DFT results

Compound; Symmetry; Functional; Remark; Result
Mg3Pd7P4; #12; DFT-r2SCAN; -; "imaginary part of the dielectric constant due to interband transitions at 3 eV 11; imaginary part of the dielectric constant due to interband transitions at 5 eV 6.2"
K3LiZn2H8; #164; DFT-r2SCAN; -; "modulus of rigidity 15.2 GPa; modulus of elasticity 37.2 GPa; Poisson's ratio σ 0.22; density 2.18 g/cc; bulk modulus of elasticity 22.3 GPa; elastic anisotropy (universal index) 0.33"
LaPdPt; #74; DFT-r2SCAN; -; "modulus of rigidity 45.4 GPa; modulus of elasticity 122 GPa; Poisson's ratio σ 0.35; density 12.2 g/cc; bulk modulus of elasticity 135 GPa; elastic anisotropy (universal index) 0.34"
ScZrCoPt; #216; DFT-r2SCAN; -; "average Bader charge of Sc 1.60 e; average Bader charge of Zr 1.57 e; average Bader charge of Co -0.87 e; average Bader charge of Pt -2.30 e"
CaLa2Ga6; #191; DFT-r2SCAN; -; "reflectance dip wavelength 540 nm; R at the reflectance dip 43 %"
Mn3Ni9Ga3Al; #221; DFT-r2SCAN; -; ΔEf -0.37 eV per atom
Y2RuRhGa; #44; DFT-r2SCAN; -; "principal component of the electric field gradient at the yttrium site -6.52 ×10²¹ V/m²; electric field gradient asymmetry η at the yttrium nucleus 0.50; principal component of the electric field gradient at the ruthenium site -14.2 ×10²¹ V/m²; electric field gradient asymmetry η at the ruthenium nucleus 0.50; Ru quadrupolar coupling constant CQ (absolute value) 158 MHz; highest nuclear quadrupole resonance frequency of ruthenium 45.3 MHz"
Sc6MgZn5; #71; DFT-r2SCAN; metallic, and in good metals electrons carry most of the heat; "K/G 1.62; longitudinal sound velocity vL 5.53 km/s; transverse elastic wave velocity vt 3.22 km/s; average acoustic velocity 3.57 km/s; Debye characteristic temperature 398 K; lower limit of lattice thermal conductivity 0.93 W m⁻¹ K⁻¹"